| Crystal | Symmetry | System | Theory | Remark | Result |
|---|---|---|---|---|---|
| single Cu atom adsorbed on Rh(110) | - | - | r²SCAN+rVV10 | this method missed its lab check on metal adatoms; the slab's magnetism may be an artefact | E$_b$ of the adatom relative to the free atom (negative = bound) -4.076 eV |
| hydrogen interstitial near the interface of nitrided SiO$_2$ on polar 4H-SiC surfaces | - | 2.1 Å into the 4H-SiC from interface 2, the C face, (000-1), of 4H-SiC against nitrided SiO2, bonded to 1 C at charge +1, bonded to 1 C at charge -1 | DFT-r2SCAN | one site in one model; the same calculation in HSE06 missed its lab check | U_eff (q = 0) 0.48 eV |
| an adlayer of NH2 on Al-terminated γ-TiAl(110) | - | 1.37 nm² cell | rev-vdW-DF2 | the surface itself rearranges; at best metastable in rev-vdW-DF2 | Φ at 13.1 adsorbates per nm² 2.44 eV; average net Bader charge on each adsorbate at 13.1 nm^-2 -0.87 e; Φ at 16.1 adsorbates per nm² 2.27 eV; average net Bader charge on each adsorbate at 16.1 nm^-2 -0.92 e |
| α-aluminium oxide | R$\bar{3}$c, #167 | Zr incorporated on the Al sublattice (ZrAl), charge 0, spin 1/2, about C1 symmetry, nucleus: Al with 6 O at 1.84 to 1.97 Å, 3.57 Å from the atom with the most spin | PBEsol on HSE06 geometries | - | N↑ − N↓ in the atom's Voronoi cell 0.001 electrons |
| amorphous InGaZnO4 | - | Ga atom (bonded to 5 O; 3.96 Å from the defect) at an O vacancy (charge 0; the missing O was bonded to 1 In and 3 Zn; nearest metals Zn at 1.6 Å, In at 1.7 Å, Zn at 1.8 Å, Zn at 2.8 Å and Zn at 3.3 Å) | DFT-r2SCAN | not checked against measurements; a learned potential made the glass; includes a lasting rearrangement of the glass; with the core hole its sign may differ | initial-state Ga 1s binding energy relative to the average for gallium in the defect-free film -0.28 eV; change in the atom's initial-state Ga 1s binding energy on introducing the defect -0.13 eV |
| pristine W(110) | - | reaction Ta(NMe2)5 → Ta(NMe2)4* + NMe2* (Ta(NMe2)5 = pentakis(dimethylamido)tantalum) at a full inhibitor layer of (dimethylamino)trimethylsilane (bound by SiMe3(NMe2) → SiC5H14N* + ½ H2; 2.0 per nm²), lateral cell area: 1.48 nm² | optB88-vdW//r²SCAN+rVV10 | not checked against measurements; a product has no bond to the surface, and might desorb; the inhibitors move aside, over an unknown barrier | reaction energy from the separated reactants to the adsorbed products 0.36 eV |
| surface reaction Ta(CH$_3$)$_3$Cl* + Al(CH$_3$)$_2$Cl$_2$* ⟶ Ta(CH$_3$)$_4$Cl* + Al(CH$_3$)Cl$_2$* on the Al-terminated Al$_3$Ta(110) slab | - | - | RPBE//rev-vdW-DF2 | this method puts whole depositions too far uphill | ΔE$_{rxn}$ (species adsorbed separately) 0.87 eV |
| bare Mo(110) surface | - | Cl atom (bonded to 3 Mo of the surface; one of 2 alike) of the adsorbed product of the step SiH2Cl* → SiH2* + Cl* (earlier: SiH2Cl2 dissociates at its bond to Cl), θ = 0.89 nm⁻² | r²SCAN+rVV10 | the product may have lower forms | minimum Cl–Mo bond distance to the substrate 2.50 angstrom; distance from Cl to the farthest surface Mo atom bonded to it 2.61 angstrom; z − z(top heavy atom of the adsorbate-free surface) 1.9 angstrom |
| a free-standing (101) film of 4 cation layers cut from polar orthorhombic (Pca21) ZrO2 | - | polar axis c, with 3 H2O taken up on each face and 1 × (H⁺ taken off on the positive face and H⁺ added on the negative face) per 37 Å² cell | r²SCAN+rVV10 | not checked against measurements; sensitive to the arrangement of H; the k-mesh can miss a band edge | ionization potential E$_{vac}$ − E$_{VBM}$ at the positively polarized surface 5.60 eV; ionisation energy at the polarisation's negative face 5.96 eV; electron affinity (positive polarization face) 1.08 eV; electron affinity (negative polarization face) 1.44 eV; calculated energy gap (counting any surface states) 4.52 eV |
| NbCl$_5$(ads) on a-SiO$_2$, OH site density 4.1 /nm² | - | associative (non-dissociative) adsorption at 0.69 nm⁻² | r²SCAN+rVV10 | one small patch, and a learned potential made the glass; the surface is metastable, as it has a lower form | substrate deformation energy E$_{def}$,sub 0.20 eV; deformation energy of the adsorbate 0.43 eV; interaction energy (E$_{int}$) of the distorted fragments, adsorbate and surface -1.77 eV; non-local dispersion part of the adsorption energy -0.33 eV; zero-point energy change upon adsorption (ΔZPE) 0.02 eV; highest harmonic ν̃ of the adsorbate 420 cm⁻¹ |
| Heusler Ni$_2$NbGa | - | after r2SCAN structural relaxation | LAK | the lattice has imaginary phonons at 295 K in one or more functionals | v$_F$ (Fermi-surface average) 3.96 ×10⁵ m/s |
| second intermediate in the aqueous cleavage of the Zr-O bond of Zr(OH)3-OSi(OH)3 (a cluster model of a silicate of Zr) by H3PO4 | - | 3 further explicit waters, etchant at 1 mol/L, a path on which the metal first binds the new group; at this point: with the bond whole and a new group other than water on the metal | B3LYP-D4/C-PCM | - | distance between the central Zr and the leaving O 2.309 angstrom |
| amorphous InGaO_x (In/Ga = 1/1) | - | O atom (bonded to 3 In and 1 Ga; 2.87 Å from the defect) at interstitial H (charge -1; as a hydroxyl; nearest metals Ga at 2.4 Å, Ga at 2.5 Å, Ga at 2.5 Å, Ga at 2.8 Å and In at 2.9 Å) | DFT-r2SCAN | not checked against measurements; a learned potential made the glass; it may ionize in a larger cell; metals trap two of the electrons, and in HSE06 such forms are almost never as stable as charge +1; includes a lasting rearrangement of the glass; without the cell's charged background, about 0.2 eV higher per unit of positive charge; with the core hole its sign may differ | initial-state O 1s binding energy relative to the average for oxygen in the defect-free film 0.18 eV; change in the atom's initial-state O 1s binding energy on introducing the defect -0.21 eV |
| amorphous In-Ga-Zn oxide (In:Ga:Zn = 2:1:2) | - | O atom (bonded to 2 In and 2 Zn; 3.67 Å from the defect) (the higher in shift of 2 such) at interstitial H (charge -1; as H on metal; nearest metals Zn at 1.6 Å, In at 2.0 Å, Zn at 2.8 Å, Zn at 3.5 Å and Zn at 3.6 Å) | DFT-r2SCAN | not checked against measurements; a learned potential made the glass; usually not the lowest form at this charge; without the cell's charged background, about 0.2 eV higher per unit of positive charge; with the core hole its sign may differ | initial-state O 1s binding energy relative to the average for oxygen in the defect-free film 0.40 eV; change in the atom's initial-state O 1s binding energy on introducing the defect 0.00 eV |
| the gas-phase dissociative ionization e⁻ + MoCl4(PMe3) → MoCl4 + PMe3⁺ + 2 e⁻ | - | - | ωB97M-V//ωB97X-D3(BJ) | not checked against measurements | thermodynamic energy threshold E$_{thr}$ at 0 K 9.23 eV |
| S + Se system (two neutral atoms in free space) | - | state: lowest found, ratio: interaction energy / unscreened nuclear repulsion energy | scalar-relativistic r²SCAN | not checked against measurements | screening function at r = 1.1 Å 0.00869; screening function at r = 1.2 Å 0.00591; screening function at r = 1.3 Å 0.00376; screening function at r = 1.4 Å 0.00217; screening function at r = 1.5 Å 0.00101; screening function at r = 1.6 Å 0.000191 |